Simulation summary

Formula & Case & Theory & Remark & Mean net Bader charge on the cations of cation layer 7 [e] & Mean net Bader charge on the cations of cation layer 8 [e] \\
\hline
wurtzite Ga$_{0.67}$Sc$_{0.33}$N(0001) film sandwiched between N-terminated HfN(111) electrodes under short-circuit conditions & single-domain ordered alloy film of 8 cation planes, less abundant cation in zigzag chains, atomically sharp contacts to rock-salt HfN strained to the film, first plane at the interface P points away from & r2SCAN+rVV10 & not checked against measurements; an electrode reconstructed & 1.70 & 1.72 \\